crystal  space group  functional  result
Ba₂Mg₂Pd  C2/c  r2SCAN  orbital-resolved DOS at EF for Ba 5d (eV⁻¹ per Ba atom) 1.11; orbital-resolved DOS at EF for Pd 4d (eV⁻¹ per Pd atom) 0.12
Cr₂Pt₉Sb  P4/mmm  r2SCAN  orbital-resolved DOS at EF for Cr 3d (eV⁻¹ per Cr atom) 1.57; orbital-resolved DOS at EF for Pt 5d (eV⁻¹ per Pt atom) 0.89; orbital-resolved DOS at EF for Sb 5s (eV⁻¹ per Sb atom) 0.062; orbital-resolved DOS at EF for Sb 5p (eV⁻¹ per Sb atom) 0.18
Y₄CoPd₃  Pmm2  r2SCAN  orbital-resolved DOS at EF for Y 4d (eV⁻¹ per Y atom) 0.77; orbital-resolved DOS at EF for Pd 4d (eV⁻¹ per Pd atom) 0.11; orbital-resolved DOS at EF for Co 3d (eV⁻¹ per Co atom) 0.55
ZrTi₂NiPd₃As₄  Pm  r2SCAN  orbital-resolved DOS at EF for Zr 4d (eV⁻¹ per Zr atom) 0.19; orbital-resolved DOS at EF for Ti 3d (eV⁻¹ per Ti atom) 0.43; orbital-resolved DOS at EF for Ni 3d (eV⁻¹ per Ni atom) 0.19; orbital-resolved DOS at EF for Pd 4d (eV⁻¹ per Pd atom) 0.066; orbital-resolved DOS at EF for As 4s (eV⁻¹ per As atom) 0.004; orbital-resolved DOS at EF for As 4p (eV⁻¹ per As atom) 0.069
BiSb₁₁  Cm  r2SCAN+rVV10  orbital-resolved DOS at EF for Bi 6s (eV⁻¹ per Bi atom) 0.005; orbital-resolved DOS at EF for Bi 6p (eV⁻¹ per Bi atom) 0.033; orbital-resolved DOS at EF for Sb 5s (eV⁻¹ per Sb atom) 0.006; orbital-resolved DOS at EF for Sb 5p (eV⁻¹ per Sb atom) 0.029
La2AuZn4Ge3  P-4m2  r2SCAN  orbital-resolved DOS at EF for La 5d (eV⁻¹ per La atom) 0.36; orbital-resolved DOS at EF for La 4f (eV⁻¹ per La atom) 0.062; orbital-resolved DOS at EF for Au 5d (eV⁻¹ per Au atom) 0.059; orbital-resolved DOS at EF for Zn 3d (eV⁻¹ per Zn atom) 0.006; orbital-resolved DOS at EF for Ge 4s (eV⁻¹ per Ge atom) 0.019; orbital-resolved DOS at EF for Ge 4p (eV⁻¹ per Ge atom) 0.15
GdZn₂  Imma  r2SCAN  orbital-resolved DOS at EF for Gd 5d (eV⁻¹ per Gd atom) 1.28; orbital-resolved DOS at EF for Gd 4f (eV⁻¹ per Gd atom) 0.045; orbital-resolved DOS at EF for Zn 3d (eV⁻¹ per Zn atom) 0.013
LaPt3Ga6  P21/m  r2SCAN  orbital-resolved DOS at EF for La 5d (eV⁻¹ per La atom) 0.53; orbital-resolved DOS at EF for La 4f (eV⁻¹ per La atom) 0.091; orbital-resolved DOS at EF for Pt 5d (eV⁻¹ per Pt atom) 0.19; orbital-resolved DOS at EF for Ga 4s (eV⁻¹ per Ga atom) 0.034; orbital-resolved DOS at EF for Ga 4p (eV⁻¹ per Ga atom) 0.26
Hf₂SnB  R-3m  r2SCAN  orbital-resolved DOS at EF for Hf 5d (eV⁻¹ per Hf atom) 0.34; orbital-resolved DOS at EF for Sn 5s (eV⁻¹ per Sn atom) 0.017; orbital-resolved DOS at EF for Sn 5p (eV⁻¹ per Sn atom) 0.17; orbital-resolved DOS at EF for B 2p (eV⁻¹ per B atom) 0.055
AgTeSe₂  I4/mmm  r2SCAN  orbital-resolved DOS at EF for Ag 4d (eV⁻¹ per Ag atom) 0.24; orbital-resolved DOS at EF for Te 5s (eV⁻¹ per Te atom) 0.022; orbital-resolved DOS at EF for Te 5p (eV⁻¹ per Te atom) 0.72; orbital-resolved DOS at EF for Se 4p (eV⁻¹ per Se atom) 0.57
VRh4Zn2Ge  P4/mmm  r2SCAN  orbital-resolved DOS at EF for V 3d (eV⁻¹ per V atom) 0.71; orbital-resolved DOS at EF for Rh 4d (eV⁻¹ per Rh atom) 0.31; orbital-resolved DOS at EF for Zn 3d (eV⁻¹ per Zn atom) 0.004; orbital-resolved DOS at EF for Ge 4s (eV⁻¹ per Ge atom) 0.006; orbital-resolved DOS at EF for Ge 4p (eV⁻¹ per Ge atom) 0.11
Y₈RuZn₂  C2/m  r2SCAN  orbital-resolved DOS at EF for Y 4d (eV⁻¹ per Y atom) 0.58; orbital-resolved DOS at EF for Ru 4d (eV⁻¹ per Ru atom) 0.24; orbital-resolved DOS at EF for Zn 3d (eV⁻¹ per Zn atom) 0.009
Ni4CoO8  C2/m  r2SCAN+U  orbital-resolved DOS at EF for Ni 3d (eV⁻¹ per Ni atom) 0.10; orbital-resolved DOS at EF for Co 3d (eV⁻¹ per Co atom) 0.12; orbital-resolved DOS at EF for O 2p (eV⁻¹ per O atom) 0.12
LaPt₇Sb₂P₂  I4/mmm  r2SCAN  orbital-resolved DOS at EF for La 5d (eV⁻¹ per La atom) 0.20; orbital-resolved DOS at EF for La 4f (eV⁻¹ per La atom) 0.031; orbital-resolved DOS at EF for Pt 5d (eV⁻¹ per Pt atom) 0.21; orbital-resolved DOS at EF for Sb 5s (eV⁻¹ per Sb atom) 0.077; orbital-resolved DOS at EF for Sb 5p (eV⁻¹ per Sb atom) 0.44; orbital-resolved DOS at EF for P 3p (eV⁻¹ per P atom) 0.32
BaAlGe3  Fmm2  r2SCAN  orbital-resolved DOS at EF for Ba 5d (eV⁻¹ per Ba atom) 0.20; orbital-resolved DOS at EF for Al 3p (eV⁻¹ per Al atom) 0.13; orbital-resolved DOS at EF for Ge 4s (eV⁻¹ per Ge atom) 0.058; orbital-resolved DOS at EF for Ge 4p (eV⁻¹ per Ge atom) 0.30
YNiSn2  Cmcm  r2SCAN  orbital-resolved DOS at EF for Y 4d (eV⁻¹ per Y atom) 0.61; orbital-resolved DOS at EF for Ni 3d (eV⁻¹ per Ni atom) 0.44; orbital-resolved DOS at EF for Sn 5s (eV⁻¹ per Sn atom) 0.027; orbital-resolved DOS at EF for Sn 5p (eV⁻¹ per Sn atom) 0.21
Heusler Ru₂HfAl  -  r2SCAN  orbital-resolved DOS at EF for Ru 4d (eV⁻¹ per Ru atom) 1.03; orbital-resolved DOS at EF for Hf 5d (eV⁻¹ per Hf atom) 0.56; orbital-resolved DOS at EF for Al 3p (eV⁻¹ per Al atom) 0.42
RuPd₃Al₄  P4/mmm  r2SCAN  orbital-resolved DOS at EF for Ru 4d (eV⁻¹ per Ru atom) 0.36; orbital-resolved DOS at EF for Pd 4d (eV⁻¹ per Pd atom) 0.22; orbital-resolved DOS at EF for Al 3p (eV⁻¹ per Al atom) 0.24
ordered W₁.₅Mo₁.₅Al  R32  r2SCAN  orbital-resolved DOS at EF for W 5d (eV⁻¹ per W atom) 0.43; orbital-resolved DOS at EF for Mo 4d (eV⁻¹ per Mo atom) 0.56; orbital-resolved DOS at EF for Al 3p (eV⁻¹ per Al atom) 0.18
Zr₃TlIn₂  P4/mmm  r2SCAN  orbital-resolved DOS at EF for Zr 4d (eV⁻¹ per Zr atom) 0.88; orbital-resolved DOS at EF for Tl 6s (eV⁻¹ per Tl atom) 0.039; orbital-resolved DOS at EF for Tl 6p (eV⁻¹ per Tl atom) 0.18; orbital-resolved DOS at EF for In 5s (eV⁻¹ per In atom) 0.017; orbital-resolved DOS at EF for In 5p (eV⁻¹ per In atom) 0.17
SrIn₄Ga  Cmcm  r2SCAN  orbital-resolved DOS at EF for Sr 4d (eV⁻¹ per Sr atom) 0.36; orbital-resolved DOS at EF for In 5s (eV⁻¹ per In atom) 0.11; orbital-resolved DOS at EF for In 5p (eV⁻¹ per In atom) 0.32; orbital-resolved DOS at EF for Ga 4s (eV⁻¹ per Ga atom) 0.092; orbital-resolved DOS at EF for Ga 4p (eV⁻¹ per Ga atom) 0.23
Y₂AuAs  Cmcm  r2SCAN  orbital-resolved DOS at EF for Y 4d (eV⁻¹ per Y atom) 0.53; orbital-resolved DOS at EF for Au 5d (eV⁻¹ per Au atom) 0.044; orbital-resolved DOS at EF for As 4s (eV⁻¹ per As atom) 0.004; orbital-resolved DOS at EF for As 4p (eV⁻¹ per As atom) 0.059
Pd8PtCu2  C2/m  r2SCAN  orbital-resolved DOS at EF for Pd 4d (eV⁻¹ per Pd atom) 1.31; orbital-resolved DOS at EF for Pt 5d (eV⁻¹ per Pt atom) 1.56; orbital-resolved DOS at EF for Cu 3d (eV⁻¹ per Cu atom) 0.34
La₂Ti₃VO₁₀  C222  r2SCAN+U  orbital-resolved DOS at EF for La 5d (eV⁻¹ per La atom) 0.016; orbital-resolved DOS at EF for La 4f (eV⁻¹ per La atom) 0.016; orbital-resolved DOS at EF for Ti 3d (eV⁻¹ per Ti atom) 0.30; orbital-resolved DOS at EF for V 3d (eV⁻¹ per V atom) 0.11; orbital-resolved DOS at EF for O 2p (eV⁻¹ per O atom) 0.010
NbCoNiPt  Pmmm  r2SCAN  orbital-resolved DOS at EF for Nb 4d (eV⁻¹ per Nb atom) 0.50; orbital-resolved DOS at EF for Co 3d (eV⁻¹ per Co atom) 0.26; orbital-resolved DOS at EF for Ni 3d (eV⁻¹ per Ni atom) 0.22; orbital-resolved DOS at EF for Pt 5d (eV⁻¹ per Pt atom) 0.12
Y2PdZn3  Pmm2  r2SCAN  orbital-resolved DOS at EF for Y 4d (eV⁻¹ per Y atom) 0.98; orbital-resolved DOS at EF for Pd 4d (eV⁻¹ per Pd atom) 0.13; orbital-resolved DOS at EF for Zn 3d (eV⁻¹ per Zn atom) 0.010
Cu₄Au₃Al₂  P-1  r2SCAN  orbital-resolved DOS at EF for Cu 3d (eV⁻¹ per Cu atom) 0.10; orbital-resolved DOS at EF for Au 5d (eV⁻¹ per Au atom) 0.080; orbital-resolved DOS at EF for Al 3p (eV⁻¹ per Al atom) 0.40
WAlGe  F222  r2SCAN  orbital-resolved DOS at EF for W 5d (eV⁻¹ per W atom) 1.01; orbital-resolved DOS at EF for Al 3p (eV⁻¹ per Al atom) 0.088; orbital-resolved DOS at EF for Ge 4s (eV⁻¹ per Ge atom) 0.015; orbital-resolved DOS at EF for Ge 4p (eV⁻¹ per Ge atom) 0.11
La8FeGa2  C2/m  r2SCAN  orbital-resolved DOS at EF for La 5d (eV⁻¹ per La atom) 0.69; orbital-resolved DOS at EF for La 4f (eV⁻¹ per La atom) 0.087; orbital-resolved DOS at EF for Fe 3d (eV⁻¹ per Fe atom) 1.44; orbital-resolved DOS at EF for Ga 4s (eV⁻¹ per Ga atom) 0.018; orbital-resolved DOS at EF for Ga 4p (eV⁻¹ per Ga atom) 0.20
Ba₃La₂YTe₆  C2/m  r2SCAN+rVV10  orbital-resolved DOS at EF for Ba 5d (eV⁻¹ per Ba atom) 0.54; orbital-resolved DOS at EF for La 5d (eV⁻¹ per La atom) 1.14; orbital-resolved DOS at EF for La 4f (eV⁻¹ per La atom) 0.17; orbital-resolved DOS at EF for Y 4d (eV⁻¹ per Y atom) 0.97; orbital-resolved DOS at EF for Te 5s (eV⁻¹ per Te atom) 0.003; orbital-resolved DOS at EF for Te 5p (eV⁻¹ per Te atom) 0.063
Hf4NbIr3  I4/mmm  r2SCAN  orbital-resolved DOS at EF for Hf 5d (eV⁻¹ per Hf atom) 0.24; orbital-resolved DOS at EF for Nb 4d (eV⁻¹ per Nb atom) 1.13; orbital-resolved DOS at EF for Ir 5d (eV⁻¹ per Ir atom) 0.27
Y₂Ni₄CuGe₃  P-4m2  r2SCAN  orbital-resolved DOS at EF for Y 4d (eV⁻¹ per Y atom) 0.71; orbital-resolved DOS at EF for Ni 3d (eV⁻¹ per Ni atom) 0.68; orbital-resolved DOS at EF for Cu 3d (eV⁻¹ per Cu atom) 0.19; orbital-resolved DOS at EF for Ge 4s (eV⁻¹ per Ge atom) 0.038; orbital-resolved DOS at EF for Ge 4p (eV⁻¹ per Ge atom) 0.46